Calculated properties

According to rev-vdW-DF2//r²SCAN+rVV10, the reaction O-H* + O-Ta(NMe2)4* → (O)2Ta(NMe2)3* + HNMe2 (later ligand exchange; following O-H* + Ta(NMe2)5 → O-Ta(NMe2)4* + HNMe2; the grafted Ta is bonded to two O and one OH of the surface) on hydroxylated HfO$_2$(001) of the monoclinic phase, with 7.6 bridging OH groups per nm² (computational cell spanning 1.06 nm^2) (remark: r2SCAN+rVV10 missed its lab check on barriers; a higher saddle may lie on the way) has an activation barrier of 0.27 eV and a reverse barrier (from the adsorbed products) of 1.14 eV.
According to HSE06-D3(BJ)//r²SCAN+rVV10, the reaction As(CH3)3(g) → As(CH3)2* + CH3* (dissociative adsorption; As(CH3)2 goes to the P atom and CH3 to the In atom) at two bonded surface atoms (bare In and bare P) on clean InP(110) slab (computational cell spanning 1.47 nm^2) (remark: r2SCAN+rVV10 missed its lab check on barriers; a higher saddle may lie on the way; a lower path may exist) has an activation barrier (from the adsorbed state) of 2.74 eV, a transition-state energy (relative to the separated reactants) of 1.37 eV and a reverse barrier of 2.67 eV.
At the r²SCAN+rVV10 level, the etch step CHF3(g) → CHF2 (on 1 O) + F (on 1 Ga), with the surface's O-Ga parted (CHF3 breaking its C-F bond) on adsorbate-free amorphous InGaZnO$_4$ (in-plane supercell area: 1.16 nm2) (remark: not checked against measurements; a lower path may exist; one patch of a glass that a learned potential made) shows an activation barrier (from the adsorbed state) of 1.92 eV, a transition-state energy (relative to the separated reactants) of 1.17 eV and a reverse barrier of 3.15 eV.
At the HSE06-D3(BJ)//r²SCAN+rVV10 level, the ligand transfer F* + BBr3 → Br* + BFBr2, which hands Br to a top Ga atom (originally bonded to 5 F) on fivefold site of GaF$_3$(01-12) (in-plane supercell area: 2.01 nm2) (remark: r2SCAN+rVV10 missed its lab check on barriers; a lower path may exist; the saddle may be that of another motion) shows an activation barrier (from the adsorbed state) of 0.17 eV, a transition-state energy (relative to the separated reactants) of -1.05 eV and a reverse barrier (from the adsorbed products) of 0.08 eV.
According to HSE06-D3(BJ)//r²SCAN+rVV10, the reaction OH* → O* + H* (decomposition of an adsorbed fragment; the group's H moves to a surface N atom that is three or more bonds from its site, and its O atom bonds to a surface In atom that is two bonds from its site) at two bonded surface atoms (In-OH and N-H) on otherwise clean InN(10-10) (1.61 nm² cell) (remark: r2SCAN+rVV10 missed its lab check on barriers) has an activation barrier of 1.12 eV and a reverse barrier of 0.70 eV.
According to RPBE//r²SCAN+rVV10, the reaction F* + H* → HF(g) (recombinative desorption) at an adatom and the nearest rest atom (Ge-F and Sn-H) on otherwise clean Ge(111)-2×2 with adatoms (1.66 nm² cell) (remark: r2SCAN+rVV10 missed its lab check on barriers) has an activation barrier of 1.11 eV and a reverse barrier (from the adsorbed products) of 0.87 eV.
According to rev-vdW-DF2//r²SCAN+rVV10, the reaction O-H* + FeCp2 → O-Fe(C5H5)* + CpH (first ligand exchange) on hydroxyl-terminated α-Al$_2$O$_3$(0001), 15.3 bridging OH per nm² (1.37 nm² simulation cell) (remark: r2SCAN+rVV10 missed its lab check on barriers; a spin crossing wasn't calculated; its electronic state is in doubt) has an activation barrier (from the adsorbed state) of 3.99 eV, a transition-state energy (relative to the separated reactants) of 3.34 eV, a reverse barrier (from the adsorbed products) of 1.55 eV and an overall barrier (largest rise from any state to a later one, desorption included) of 3.99 eV.
At the RPBE//r²SCAN+rVV10 level, the reaction SiH3(g) + H* → SiH4(g) (abstraction by a radical) at a surface Si atom on 2×1 reconstructed (001) surface of 3C-SiC covered with H (1.52 nm² simulation cell) (remark: r2SCAN+rVV10 missed its lab check on barriers; a barrierless path may exist) shows an activation barrier (from the adsorbed state) of 0.07 eV, a transition-state energy (relative to the separated reactants) of 0.18 eV, a reverse barrier (from the adsorbed products) of 0.47 eV and an overall barrier (largest rise from any state to a later one, desorption included) of 0.18 eV.
According to rev-vdW-DF2//r²SCAN+rVV10, the reaction O-H* + O-Zr(C5H5)(NMe2)2* → (O)2Zr(C5H5)(NMe2)* + HNMe2 (later ligand exchange; following O-H* + ZrCp(NMe2)3 → O-Zr(C5H5)(NMe2)2* + HNMe2; the grafted Zr is bonded to one O of the surface) on dimerized silicon (100)-(2×1) whose dimers each carry one hydrogen atom and one OH group, the latter always on the same side of the row (computational cell spanning 1.18 nm^2) (remark: r2SCAN+rVV10 missed its lab check on barriers; may be largely strain) has an activation barrier of 0.29 eV, a reverse barrier (from the adsorbed products) of 0.81 eV and an overall barrier (largest rise from any state to a later one, desorption included) of 0.56 eV.
According to r²SCAN+rVV10, the reaction PCl2* → PCl* + Cl* (decomposition of an adsorbed fragment; the group's Cl moves to a surface Ge atom that is two bonds from its site, and its P atom bonds to a surface Ge atom that is bonded to its site) at neighbouring atoms of two dimers in one row (Ge-PCl2 and Ge-Cl) on Ge(001)-(2×1) with no spectator adsorbates around the reaction site (2.56 nm² simulation cell) (remark: this method missed its lab check on barriers; a spin crossing wasn't calculated) has an activation barrier of 0.50 eV and a reverse barrier of 1.08 eV.
According to RPBE//r²SCAN+rVV10, the reaction O-H* + Si2Cl6 → O-Si(SiCl3)Cl2* + HCl (first ligand exchange; SiCl3 = trichlorosilyl) on GaN(0001), with OH on three in four of the top Ga atoms and H2O on the rest (1.05 nm² cell) (remark: r2SCAN+rVV10 missed its lab check on barriers; a more strongly bound state lies off this path; other bonds change too; the polar slab has an unscreened field) has an activation barrier (from the adsorbed state) of 0.07 eV.
According to HSE06-D3(BJ)//r²SCAN+rVV10 with a ωB97M-V cluster correction, the etch step (*N)2(*NH)SiH + HF(g) + HF(g) → (*N)2SiHF···*NH2 + HF(g) (HF adding across the Si-N back bond (to *NH), with a second HF as the proton's relay) on β-phase Si$_3$N$_4$(0001) with 6.0 Si-H and 6.0 NH per square nanometre (lateral cell size: 1.50 nm²) (remark: r2SCAN+rVV10 missed its lab check on barriers) has an activation barrier (from the adsorbed state) of 0.57 eV, a transition-state energy (relative to the separated reactants) of -0.29 eV, a reverse barrier (from the adsorbed products) of 0.15 eV and an overall barrier (largest rise from any state to a later one, desorption included) of 0.91 eV.
At the RPBE//r²SCAN+rVV10 level, the reaction SiH2Cl2 → SiH2Cl* + Cl* (dissociative adsorption) on adsorbate-free Re(0001) (1.05 nm² simulation cell) (remark: r2SCAN+rVV10 missed its lab check on barriers; a lower path may exist) shows an activation barrier (from the adsorbed state) of 0.36 eV, a transition-state energy (relative to the separated reactants) of -1.20 eV and a reverse barrier of 0.81 eV.
According to rev-vdW-DF2//r²SCAN+rVV10, the reaction O-H* + Si2Cl6 → O-Si(SiCl3)Cl2* + HCl (first ligand exchange; SiCl3 = trichlorosilyl) on hydroxylated m-ZrO$_2$(-111) (2.3 terminal OH, 2.3 bridging OH and 2.3 H$_2$O nm⁻²) (computational cell spanning 1.33 nm^2) (remark: r2SCAN+rVV10 missed its lab check on barriers; a higher saddle may lie on the way; other bonds change too; the saddle covers only a later part of the step) has an activation barrier (from the start of the path) of 0.28 eV, a transition-state energy (relative to the separated reactants) of -1.07 eV and an overall barrier (largest rise from any state to a later one, desorption included) of 0.72 eV.
According to r²SCAN on r²SCAN+rVV10 geometries, the reaction Na-O + NH3 → Na-NH2 + H-O of one molecule with one Na-O bond in amorphous Na2Si2O5 (at one 2.2 Å bond picked for a low transition state and for a low product, with the attacked Na bonded to 3 O, and the leaving O to 1 Si and 2 Na at angles of 87° and 145° to the bond) (remark: barely checked against measurements; a learned potential made the glass; other bonds change too; probably about 0.2 eV too low, to judge by coupled cluster on molecules; the search is unsure in glasses with a metal) has an activation barrier (from the molecule's lowest state beside the bond) of 0.99 eV.
According to HSE06-D3(BJ)//r²SCAN+rVV10 with a CCSD(T) cluster correction, the etch step (*O)3SiF + HF(g) + NH3(g) → (*O)2SiF2 + *OH + NH3(g) (HF breaking the Si-O back bond, with NH3 as the proton's relay) on a-SiO$_2$ surface at a coverage of 4.1 F nm⁻² (Si site, starting coordination 1 F (1.56 Å) + 3 O (1.61, 1.62, 1.64 Å), rupture of the 1.64 Å bond, lateral cell area 1.45 nm²) (remark: r2SCAN+rVV10 missed its lab check on barriers; one patch of a glass that a learned potential made; one site of one small amorphous model; the surface is metastable, as it has a lower form) has an activation barrier (from the adsorbed state) of 0.43 eV, a transition-state energy (relative to the separated reactants) of -0.65 eV, a reverse barrier (from the adsorbed products) of 1.27 eV and an overall barrier (largest rise from any state to a later one, desorption included) of 0.75 eV.